Task: estimate the r²SCAN result for PtIn (Pnma).
Answer: volume 19 Å³ per atom

Task: estimate the r²SCAN result for LiGaO2 (I41/amd).
Answer: density 5.21 g/cc and cohesive energy of the solid 4.65 eV/atom
In the lab, LiGaO2 (orthorhombic, point group mm2, Pna21) shows a density of 4.187 g/cm³ (single crystal).

Task: estimate the VASP (PBEsol, Makov-Payne) result for 3-fold coordinated VO with neighboring Ti and Mg in HfO2 for Δμ(O) = −2 eV.
Answer: effective electron correlation energy U 0.538 eV and binding energy Eb 2.29 eV

Q: What does r²SCAN give for ThNiCu (P-6m2)?
A: The formation energy per atom is -0.3 eV/atom.

Q: What does effective-mass theory with HSE06 parameters and dopant level give for GaP:Mg ([Mg] = 4×10¹⁴ cm⁻³, ε = +0.43%)?
A: The BE is 45.3 meV and the r_rms is 2.49 nm.

Q: What does HSE06+D3 give for CsSb4O6Cl (P6/mmm)?
A: The computed VBM–CBM gap is 3.9 eV.

Task: estimate the r²SCAN result for the (100) surface of DyLuS3 (Pnma) (remark: 4f levels left out).
Answer: ionisation energy 5.7 eV

Q: What does r²SCAN give for Ni3RhAs3Te2 (R3m)?
A: The density is 7.67 g/cc, the cohesive energy of the solid is 3.92 eV/atom and the D(EF) is 0.547 per eV per atom.

Task: estimate the VASP (PBEsol) result for zinc-doped GaAs with a dopant concentration of 10^19.35 cm⁻³, annealed at 450 °C after growth at 625 °C, an anion share of 1 and a hydrogen partial pressure of 10^−2 bar.
Answer: log₁₀(p/cm⁻³) 19.35, acceptor level EA 0.0212 eV, log₁₀(compensating charge density/cm⁻³) 15.71 and μ − μ_sat -0.475 eV

Q: What does mBJ give for Zn6S5 (I-4m2)?
A: The computed mBJ band gap indirectness (E_dir − Eg) is 0.17 eV.

Task: estimate the r²SCAN result for MgPtSn (F-43m).
Answer: density 8.99 g/cc, energy relative to the most stable decomposition products -36 meV per atom, cohesive energy of the solid 4.28 eV/atom and D(EF) 0.41 per eV per atom

Q: What does HSE06 give for IrF3 (C2/m)?
A: The computed VBM–CBM gap is 3.7 eV.

Task: estimate the r2SCAN+rVV10 result for Rb2PtBr4 (P4/mmm).
Answer: net spin moment 0.0 Bohr magnetons per atom

Q: What does HSE06 give for TlAlS2 (C2/c)?
A: The net spin moment is 0.0 Bohr magnetons per atom.

Task: estimate the PBE result for ThSb (Fm-3m).
Answer: formation energy per atom -0.9 eV/atom

Q: What does PBE give for a ThMg2(2 1 1) slab (Fd-3m)?
A: The γ_surf is 1.0 J/m².

Q: What does r²SCAN give for B2 RhAl?
A: The net spin moment is 0.0 Bohr magnetons per atom.

Task: estimate the r²SCAN result for Ce2PON (P3m1).
Answer: density 6.34 g/cc, energy relative to the most stable decomposition products 45 meV per atom and cohesive energy of the solid 6.06 eV/atom

Q: What does our DFT code (r2SCAN) give for Si:Zn,P grown at 1100 °C with [Zn] = 10^16.95 cm⁻³ and [P] = 10^16.56 cm⁻³?
A: The log₁₀(p/cm⁻³) is 16.71 and the μ − μ_sat is 0.00720 eV.

Q: What does our DFT code (PBEsol) give for Si: silicon with 1 C and 1 P added, and 3 Si removed, in charge state +1, structure b3ab78?
A: The E − E_initial is -0.28 eV.

Task: estimate the r²SCAN result for Si3O5(O2) (P1).
Answer: computed VBM–CBM gap 4.6 eV

Q: What does VASP (PBEsol with hybrid band edges) give for GaSb, doped with 10^18.1 cm⁻³ Si, grown at 520 °C with anion share 0.5?
A: The log₁₀(p/cm⁻³) is 18.20, the acceptor level EA is 0.0101 eV, the log₁₀(compensating charge density/cm⁻³) is 14.3, the log₁₀ solid solubility (cm⁻³) is 19.34 and the μ − μ_sat is -0.375 eV.

Task: estimate the DD-RSH-CAM with spin-orbit coupling result for BiSCl (R-3m).
Answer: computed minimum direct energy gap less the fundamental gap with the dielectric-dependent range-separated hybrid DD-RSH-CAM 0.41 eV

Q: What does r2SCAN+rVV10 give for Hf9Pb4C6 (R-3m)?
A: The density is 13.04 g/cc, the energy relative to the most stable decomposition products is 26 meV per atom, the cohesive energy of the solid is 7.09 eV/atom and the D(EF) is 0.28 per eV per atom.

Q: What does HSE06, with the vacuum from r2SCAN+rVV10 give for the (110) surface of TlSe-type TlInS2 (I4/mcm)?
A: The HSE06 ionization potential of the most stable surface is 4.75 eV and the electron affinity χ calculated with HSE06 is 3.36 eV.

Task: estimate the r2SCAN+rVV10 result for Na3TlI4 (Pm-3m).
Answer: net spin moment 0.0 Bohr magnetons per atom

Q: What does PBEsol give for a dilute solid solution of antimony in silver at 280 °C?
A: The relaxation volume of the impurity atom is 6.74 Å³ and the attempt frequency ν0 is 2.10 THz.

Task: estimate the r²SCAN result for monoclinic Tm2(CN2)3.
Answer: density 5.70 g/cc

Q: What does r²SCAN give for Rh3Ga5Ge2 (I-43m)?
A: The density is 8.15 g/cc, the energy relative to the most stable decomposition products is 48 meV per atom, the cohesive energy of the solid is 4.29 eV/atom and the D(EF) is 0.39 per eV per atom.

Q: What does PBE give for Lu3Zr (I4/mmm)?
A: The density is 9.46 g/cc, the energy relative to the most stable decomposition products is 70 meV per atom, the cohesive energy of the solid is 4.61 eV/atom and the D(EF) is 1.44 per eV per atom.

Task: estimate the PBEsol result for SrSi4O9 (P-6c2).
Answer: formation energy per atom -2.9 eV/atom

Task: estimate the r2SCAN+rVV10 result for AlTeI (Pnnm).
Answer: volume 36 Å³ per atom